First-principles data

Q: What does PBEsol give for Ti6PtZn (Pm-3) (temperature: 300)?
A: The four-phonon scattering fraction for heat-carrying phonons at 300 K (BTE, PBEsol) is 5.3 % and the mean free path at which the normalised cumulative κph reaches 0.5 at 300 K in PBEsol BTE calculations is 20.9 nm.